HSE06 on r²SCAN geometries run on low-density non-crystalline InGaZnO4 (mass density 5.53 g/cm³), O atom (bonded to 2 In and 2 Zn; 2.70 Å from the defect) at an O vacancy holding one H (charge -1; as H on metal; the missing O was bonded to 2 In, 1 Ga and 1 Zn; nearest metals Zn at 1.9 Å, Ga at 2.0 Å, In at 2.6 Å, In at 2.8 Å and Ga at 3.2 Å) (remark: such values missed their lab check; a learned potential made the glass; metals trap two of the electrons, and in HSE06 such forms are almost never as stable as charge +1) finished: oxygen-17 quadrupolar coupling C_Q = -2.61 MHz